DFT results

Task: estimate the DD-RSH-CAM result for the chlorine interstitial in monoclinic zirconia in P21/c (remark: a lower state may be missing; a charge may not be stable; this method missed its lab check on levels).
Answer: zero phonon line (electron capture at charge 0) 3.56 eV, relaxation energy (electron capture at charge 0) 1.59 eV, mean phonon energy (electron capture at charge 0) 49 meV, lower bound on the Huang Rhys factor (electron capture at charge 0) 32.2, classical barrier to nonradiative capture (electron capture at charge 0) 0.61 eV and emission peak if radiative (electron capture at charge 0) 1.97 eV

Q: What does HSE06 give for a cerium atom occupying an aluminum lattice site in w-aluminum nitride (remark: not checked against measurements)?
A: The zero phonon line (electron capture at charge +1) is 3.08 eV, the relaxation energy (electron capture at charge +1) is 0.75 eV, the mean phonon energy (electron capture at charge +1) is 91 meV, the lower bound on the Huang Rhys factor (electron capture at charge +1) is 8.2, the classical barrier to nonradiative capture (electron capture at charge +1) is 1.81 eV and the emission peak if radiative (electron capture at charge +1) is 2.33 eV.

Task: estimate the r2SCAN with HSE06 band edges + a polaron self-interaction correction result for a hafnium atom occupying a germanium lattice site in α-quartz germanium dioxide.
Answer: zero phonon line (electron capture at charge +1) 4.47 eV, relaxation energy (electron capture at charge +1) 1.87 eV, mean phonon energy (electron capture at charge +1) 43 meV, classical barrier to nonradiative capture (electron capture at charge +1) 0.90 eV and emission width at 300 K (electron capture at charge +1) 0.81 eV

Q: What does HSE06 give for the phosphorus interstitial in zinc-blende silicon carbide (remark: a lower state may be missing; a charge may not be stable; this method missed its lab check on levels)?
A: The zero phonon line (hole capture at charge +1) is 1.21 eV, the relaxation energy (hole capture at charge +1) is 0.98 eV, the mean phonon energy (hole capture at charge +1) is 43 meV, the lower bound on the Huang Rhys factor (hole capture at charge +1) is 22.6 and the classical barrier to nonradiative capture (hole capture at charge +1) is 0.01 eV.

Q: What does DD-RSH-CAM give for a lithium atom occupying a magnesium lattice site in periclase (magnesium oxide) (remark: a lower state may be missing; this method missed its lab check on levels)?
A: The zero phonon line (electron capture at charge 0) is 6.66 eV, the relaxation energy (electron capture at charge 0) is 1.59 eV, the mean phonon energy (electron capture at charge 0) is 68 meV, the lower bound on the Huang Rhys factor (electron capture at charge 0) is 23.5, the classical barrier to nonradiative capture (electron capture at charge 0) is 4.05 eV and the emission peak if radiative (electron capture at charge 0) is 5.07 eV.

Q: What does DD-RSH-CAM give for a cadmium atom occupying a gallium lattice site in hexagonal gallium nitride (remark: this method missed its lab check on levels)?
A: The zero phonon line (electron capture at charge 0) is 2.73 eV, the relaxation energy (electron capture at charge 0) is 0.48 eV, the mean phonon energy (electron capture at charge 0) is 59 meV, the lower bound on the Huang Rhys factor (electron capture at charge 0) is 8.1, the classical barrier to nonradiative capture (electron capture at charge 0) is 2.66 eV and the emission peak if radiative (electron capture at charge 0) is 2.25 eV.

Q: What does HSE06 give for the tungsten interstitial in zirconium silicate (ZrSiO4) in I41/amd (remark: a lower state may be missing; this method missed its lab check on levels)?
A: The zero phonon line (electron capture at charge +3) is 3.30 eV, the relaxation energy (electron capture at charge +3) is 0.88 eV, the mean phonon energy (electron capture at charge +3) is 79 meV, the lower bound on the Huang Rhys factor (electron capture at charge +3) is 11.1, the classical barrier to nonradiative capture (electron capture at charge +3) is 1.67 eV and the emission peak if radiative (electron capture at charge +3) is 2.42 eV.

Q: What does r2SCAN+rVV10 with HSE06 band edges give for a phosphorus atom occupying a zinc lattice site in zinc-blende ZnTe?
A: The zero phonon line (electron capture at charge +1) is 1.22 eV, the relaxation energy (electron capture at charge +1) is 0.82 eV, the mean phonon energy (electron capture at charge +1) is 21 meV, the lower bound on the Huang Rhys factor (electron capture at charge +1) is 38.3 and the classical barrier to nonradiative capture (electron capture at charge +1) is 0.05 eV.

Q: What does HSE06 give for Cu on W's site in 2H-WSe2 in P63/mmc (remark: this method missed its lab check on levels)?
A: The zero phonon line (electron capture at charge 0) is 0.96 eV, the relaxation energy (electron capture at charge 0) is 0.07 eV, the emission peak if radiative (electron capture at charge 0) is 0.89 eV and the emission width at 300 K (electron capture at charge 0) is 0.14 eV.

Task: estimate the r2SCAN+rVV10 with HSE06 band edges result for the aluminum interstitial in hexagonal boron nitride (remark: a lower state may be missing; an unsure finite-size correction).
Answer: zero phonon line (electron capture at charge +3) 3.73 eV, relaxation energy (electron capture at charge +3) 1.19 eV, mean phonon energy (electron capture at charge +3) 46 meV, lower bound on the Huang Rhys factor (electron capture at charge +3) 26.0, classical barrier to nonradiative capture (electron capture at charge +3) 1.35 eV and emission width at 300 K (electron capture at charge +3) 0.65 eV

Task: estimate the DD-RSH-CAM result for the phosphorus interstitial in ferroelectric lithium niobate (remark: a lower state may be missing; this method missed its lab check on levels).
Answer: zero phonon line (hole capture at charge +2) 5.07 eV, relaxation energy (hole capture at charge +2) 0.76 eV, mean phonon energy (hole capture at charge +2) 101 meV, lower bound on the Huang Rhys factor (hole capture at charge +2) 7.5, classical barrier to nonradiative capture (hole capture at charge +2) 6.15 eV and emission peak if radiative (hole capture at charge +2) 4.32 eV

Task: estimate the r2SCAN+rVV10 with HSE06 band edges result for H on S's site in 2H-MoS2 in P63/mmc (remark: this method missed its lab check on levels).
Answer: zero phonon line (hole capture at charge -1) 0.84 eV, relaxation energy (hole capture at charge -1) 0.10 eV, mean phonon energy (hole capture at charge -1) 35 meV, lower bound on the Huang Rhys factor (hole capture at charge -1) 2.9, classical barrier to nonradiative capture (hole capture at charge -1) 1.39 eV and emission width at 300 K (hole capture at charge -1) 0.18 eV

Q: What does r2SCAN with HSE06 band edges + a polaron self-interaction correction give for a lithium atom occupying a zinc lattice site in indium gallium zinc oxide (ZnInGaO4) in R3m (remark: this method missed its lab check on levels)?
A: The zero phonon line (electron capture at charge 0) is 2.21 eV, the relaxation energy (electron capture at charge 0) is 0.85 eV, the mean phonon energy (electron capture at charge 0) is 50 meV, the lower bound on the Huang Rhys factor (electron capture at charge 0) is 16.9, the classical barrier to nonradiative capture (electron capture at charge 0) is 0.54 eV and the emission width at 300 K (electron capture at charge 0) is 0.56 eV.

Q: What does DD-RSH-CAM give for an iridium atom occupying an indium lattice site in ZB indium phosphide?
A: The zero phonon line (hole capture at charge 0) is 0.76 eV, the relaxation energy (hole capture at charge 0) is 0.27 eV, the mean phonon energy (hole capture at charge 0) is 25 meV, the lower bound on the Huang Rhys factor (hole capture at charge 0) is 10.8, the classical barrier to nonradiative capture (hole capture at charge 0) is 0.22 eV and the emission peak if radiative (hole capture at charge 0) is 0.49 eV.

Task: estimate the HSE06 result for C on Al's site in InAl7N8 in Cm (an ordered alloy, on the 4b site with 4 N neighbours at a mean 1.89 Å) (remark: this method missed its lab check on levels).
Answer: zero phonon line (hole capture at charge 0) 3.35 eV, relaxation energy (hole capture at charge 0) 0.78 eV, mean phonon energy (hole capture at charge 0) 99 meV, lower bound on the Huang Rhys factor (hole capture at charge 0) 7.9, classical barrier to nonradiative capture (hole capture at charge 0) 2.10 eV and emission peak if radiative (hole capture at charge 0) 2.57 eV

Task: estimate the HSE06 result for interstitial Ni in HfO2 in Pca21 (remark: a lower state may be missing; this method missed its lab check on levels).
Answer: zero phonon line (electron capture at charge +2) 3.35 eV, relaxation energy (electron capture at charge +2) 1.76 eV, mean phonon energy (electron capture at charge +2) 50 meV, lower bound on the Huang Rhys factor (electron capture at charge +2) 35.2, classical barrier to nonradiative capture (electron capture at charge +2) 0.36 eV and emission peak if radiative (electron capture at charge +2) 1.59 eV